Simulation summary

crystal  space group  system  method  remark  result  observed
NaYBi6  P4/mmm  at 4.5 GPa  GGA-PBEsol  -  volume 27 Å³ per atom  -
tetragonal WTeO6  #123  at 5 GPa  r²SCAN  -  volume 13 Å³ per atom  -
trigonal MgZnO2  #156  +1% (0001) biaxial strain  GGA-PBEsol  -  static dielectric constant 8  -
TiGeSi2O8  P3m1  at 5 GPa  r²SCAN  -  calculated band gap 5.1 eV  -
layered hexagonal AlN  P63/mmc  started as P63/mmc  r²SCAN  -  shear modulus (Hill average) 133.1 GPa; Young's modulus (Hill average) 333.1 GPa; energy relative to the zinc blende structure 95.59 meV/atom; Poisson's ratio (Hill average) 0.252; longitudinal speed of sound in a polycrystal 10.73 km/s  AlN (P63mc): shear modulus = 127 GPa (ceramic, hot pressed, 1% porosity), Young's modulus = 330 GPa (substrate ceramic), Poisson's ratio = 0.24 (ceramic, substrate material), longitudinal speed of sound = 10500 m/s (ceramic)
orthorhombic CuMgPI  #25  at 1 GPa  PET-OMat-S (machine-learned potential)  -  volume 26 Å³ per atom  -
wurtzite GaN  P63mc  +3% biaxial strain in the (0001) plane, other dimensions held  GGA-PBEsol  -  electron effective mass 0.12 electron masses  unstrained GaN (wurtzite, P63mc): electron mass = 0.2 m_e (at band edge)
hexagonal AgNiZn  #189  -  DFT-LDA  -  formation energy 0.1 eV per atom  -
rhombohedral YIn2GaO6  #146  -  PET-OMat-S+D3(BJ) (machine-learned potential)  -  volume 12 Å³ per atom  -
hexagonal TaNbTiN3  #187  +2% uniaxial deformation along [11-20]  PET-OMat-S (machine-learned potential)  -  energy relative to the unstrained cell 5.712 meV/atom; uniaxial stress, positive in tension 8.582 GPa  -
trigonal InGaN2  #156  -  GGA-PBE  without LO-TO splitting  highest zone-center phonon 619 cm⁻¹  -
trigonal TiSi4C5  #156  -  GGA-PBEsol  -  formation energy -0.2 eV per atom  -
trigonal GaBP2  #164  -  r²SCAN  doubtful: it includes the strain energy of another functional's geometry  formation energy 0.3 eV per atom  -
orthorhombic TiNbSi2  #71  -3.6% uniaxial deformation along [010]  PET-MAD-S 1.6 (machine-learned potential)  without LO-TO splitting  highest zone-center phonon 367 cm⁻¹  -
PdCo2Si6  P-3m1  -3% biaxial strain in the (10-10) plane  GGA-PBE  -  density of states within about 0.2 eV of the Fermi level 0.267 states/eV per atom  -
Ge3SiO8  Cmmm  +0.5% biaxial strain in the (100) plane  PBE0@PBE  -  calculated smallest direct gap 4.335 eV  -